Calculated properties

- Cr3Mn4 in I4/mmm: v2-sregTM DOS near E_F (about ±0.2 eV) 1.177 states/eV per atom
- orthorhombic Pd2Ta(010) surface in Immm, no. 71, slab thickness = 5.8 Å: r2SCAN+SOC DOS near E_F (about ±0.2 eV) 0.944 states/eV per atom
- trigonal AlZnPd4Zr2(10-10) surface in P-3m1, no. 164, slab thickness = 7.4 Å: LDA DOS near E_F (about ±0.2 eV) 0.612 states/eV per atom
- trigonal WNbSi2C4(11-20) surface in P3m1, no. 156, slab thickness = 6.3 Å: r2SCAN+SOC DOS near E_F (about ±0.2 eV) 0.173 states/eV per atom
- tetragonal CuAgMg(100) surface in P4/nmm, no. 129, slab thickness = 7.6 Å: r2SCAN DOS near E_F (about ±0.2 eV) 0.325 states/eV per atom
- indium monoselenide (InSe), film with its surfaces parallel to the (001) planes, slab thickness of about 9 Å: PBEsol DOS near E_F (about ±0.2 eV) 0.382 states/eV per atom
- monoclinic Mo4W2TaTi2 in C2/m, no. 12: HSE12s DOS near E_F (about ±0.2 eV) 0.662 states/eV per atom
- tetragonal Mn2NbZr in P4/mmm, no. 123: LDA DOS near E_F (about ±0.2 eV) 0.912 states/eV per atom, average v_F 3.481 10⁵ m/s, maximum spin magnetic moment on a single atom 0.000 Bohr magnetons
- hexagonal SnCuZr(11-20) surface in P-6m2, no. 187, slab thickness = 6.6 Å: HSE06 DOS near E_F (about ±0.2 eV) 0.496 states/eV per atom
- Ru2Co2NiSi10, (110) film, about 9 Å thick (on the ordered crystal's own axes), with V for the outermost Co: PBEsol DOS near E_F (about ±0.2 eV) 0.430 states/eV per atom, degree of spin polarisation around E_F 12.64 %, maximum spin magnetic moment on a single atom 1.214 Bohr magnetons
- V3Ru in Cmcm, (001) surface, 10.4 Å film: PBEsol DOS near E_F (about ±0.2 eV) 0.962 states/eV per atom
- tetragonal AuNi2Pt3 in P4/mmm, no. 123: PBEsol DOS near E_F (about ±0.2 eV) 1.296 states/eV per atom, degree of spin polarisation around E_F -35.07 %, Voigt–Reuss–Hill shear modulus 73.05 GPa, Young's modulus (Voigt–Reuss–Hill average) 198.9 GPa, elastic stiffness constant C11 379.8 GPa, elastic stiffness constant C12 160.3 GPa
- tetragonal In3Sc2Sr(101) surface in P4/mmm, no. 123, slab thickness = 6.9 Å: HSE06 DOS near E_F (about ±0.2 eV) 0.489 states/eV per atom
- rhodium (Rh), (001) slab, slab thickness = 13.2 Å: r2SCAN DOS near E_F (about ±0.2 eV) 1.391 states/eV per atom
- hexagonal SnPtLu in P-62m, no. 189: r2SCAN+SOC DOS near E_F (about ±0.2 eV) 0.293 states/eV per atom
- rhombohedral CuO2Br in R-3m, no. 166: r2SCAN DOS near E_F (about ±0.2 eV) 0.491 states/eV per atom, average v_F 3.686 10⁵ m/s, degree of spin polarisation around E_F -24.70 %, maximum spin magnetic moment on a single atom 0.667 Bohr magnetons